First-principles data

formula & system & method & remark & initial-state contribution to the O 1s binding energy shift from the average over O atoms in the defect-free film [eV] & initial-state oxygen 1s core-electron binding energy minus that of the same atom without the defect [eV] \\
\hline
amorphous InGaZnO4 quenched at 270 K/ps & O atom (bonded to 1 In and 2 Ga; 2.70 Å from the defect) at interstitial H (charge -1; as H on metal; nearest metals Ga at 1.7 Å, Ga at 1.8 Å, Ga at 2.5 Å, In at 2.8 Å and Ga at 3.2 Å) & DFT (r2SCAN) & not checked against measurements; a learned potential made the glass; usually not the lowest form at this charge; includes a lasting rearrangement of the glass; without the cell's charged background, about 0.2 eV higher per unit of positive charge; with the core hole its sign may differ & -0.07 & -0.10 \\